Calculated properties

| crystal | system | method | remark | result |
|---|---|---|---|---|
| amorphous ZnSnO3 | reaction Sn-O + HF → Sn-F + H-O of one molecule with one Sn-O bond, at one 1.96 Å bond picked as typical, with the attacked Sn bonded to 5 O, and the leaving O to 1 Sn and 2 Zn at angles of 110° and 112° to the bond, in the product | r2SCAN+rVV10 | a learned potential made the glass; other bonds change too; the molecule falls apart with no barrier; the attacked bond doesn't fully break | Bader charge of the attacked Sn 2.59 e; Bader charge of the leaving O -1.28 e; Bader charge of the molecule's F -0.77 e; Bader charge of the transferred H 0.62 e |
| glassy SnO2 | reaction Sn-O + CH3OH → Sn-OCH3 + H-O of one molecule with one Sn-O bond, at one 1.92 Å bond picked for a low transition state, with the attacked Sn bonded to 6 O, and the leaving O to 2 Sn at an angle of 140° to the bond, with the molecule beside it, before it reacts | r2SCAN+rVV10 | a learned potential made the glass; other bonds change too | Bader charge of the attacked Sn 2.54 e; Bader charge of the leaving O -1.26 e; Bader charge of the molecule's O -1.20 e; Bader charge of the transferred H 0.66 e |